Computed values

We ran PET-MAD-S 1.6 (machine-learned potential) on MoSi3C4 [Pmm2] and found that its B0 is 210 GPa. When VIrCoAl [F-43m] is calculated with GGA-PBEsol, the B0 is 234 GPa. When ZrFe4Si2 [P42/mnm] is calculated with MACE-MPA-0 (machine-learned potential), the B0 is 165 GPa. When LaYBi [P4/nmm] is calculated with HSE, the B0 is 55 GPa. We ran GGA-PBEsol on Zn2CdO3 [Cmc21] and found that its B0 is 131 GPa. When Sc2Co2Si [Immm] is calculated with GGA-PBEsol, the B0 is 141 GPa. We ran GGA-PBEsol on SrPdZnGe2 [I-4m2] and found that its B0 is 80 GPa. We ran MACE-MPA-0+D3(BJ) (machine-learned potential) on Ca4AlGa3As4O4 [Cm] and found that its B0 is 70 GPa. We ran HSE on Sc2CuAl [P4/mmm] and found that its B0 is 85 GPa. When Ti2CoNi3Al10 [Amm2] is calculated with EAM (force field) (remark: doubtful: it relaxed to a cell whose proportions differ from the given one's by over 8%), the B0 is 72 GPa. When RbLiGeF6 [P312] is calculated with SevenNet-l3i5 (machine-learned potential), the B0 is 29 GPa. When HfTi3Ga2 [Pmc21] is calculated with GGA-PBEsol, the B0 is 127 GPa. When Zr4AsN3 [Pm-3m] is calculated with PET-OMAD-S (machine-learned potential), the B0 is 189 GPa. We ran rVV10 on Mo2S2SeTe [R3m] and found that its B0 is 53 GPa. We ran GGA-PBEsol on SrHfPt [P4/nmm] and found that its B0 is 61 GPa. When Sc2Au3Ag [P4mm] is calculated with GGA-PBEsol, the B0 is 129 GPa. When Fe5Pt5Pd2 [C2/m] is calculated with EAM (force field), the B0 is 214 GPa. We ran r²SCAN on Zr2NiGeSi [C2/m] and found that its B0 is 157 GPa. We ran GGA-PBEsol on CoPtNi2 [P4/mmm] and found that its B0 is 238 GPa. When Pd2Ni [Immm] is calculated with MEAM (force field), the B0 is 190 GPa. We ran GGA-PBEsol on Fe6Co [I4/mmm] and found that its B0 is 217 GPa. When Hf2MoSi2 [P4/mbm] is calculated with GGA-PBEsol, the B0 is 184 GPa. When Ga3Al5As6Sb2 [R3m] is calculated with BEEF-vdW, the B0 is 56 GPa. When MgAg2GeO4 [I-4] is calculated with SevenNet-0 (machine-learned potential), the B0 is 86 GPa. We ran r²SCAN on strontium metaantimonate (SrSb2O6) [C2/m] and found that its B0 is 92 GPa. When Ru3CuAl6 [Amm2] is calculated with MACE-MPA-0 (machine-learned potential), the B0 is 165 GPa. We ran r²SCAN on NbRhAl2 [Cmmm] and found that its B0 is 177 GPa. When Ir2NiO6 [P42/mnm] is calculated with PET-OMat-S (machine-learned potential), the B0 is 218 GPa. When CaPdBi [F-43m] is calculated with GGA-PBEsol, the B0 is 64 GPa. We ran MACE-MPA-0 (machine-learned potential) on CsAgO [I4/mmm] and found that its B0 is 22 GPa. We ran MACE-MPA-0 (machine-learned potential) on Ag2Zn4AlGaO8 [Amm2] and found that its B0 is 115 GPa. We ran PET-OMat-S (machine-learned potential) on Ru4Ta3NbC6 [P1] and found that its B0 is 188 GPa.